Simulation summary

Formula; System; Method; Remark; E_ads before reaction (negative = bound) [eV]; Reaction energy with reactants and products at infinite separation [eV]; Energy of the separated products relative to the separated reactants for the best site identified [eV]; ΔE_rxn from separated reactants to products still adsorbed on the surface [eV]; Gaseous product desorption energy [eV]
α-cristobalite SiO₂(101) with a single-silanol density of 4.9 nm⁻²; "reaction O-WF5* + HCOOH → O-WF4(O2CH)* + HF (co-reactant's ligand exchange; following O-H* + WF6 → O-WF5* + HF; the grafted W is bonded to one O of the surface), simulation cell of area 1.63 nm²"; RPBE//r2SCAN+rVV10; not checked against measurements; -0.33; 0.61; 0.64; 0.30; 0.30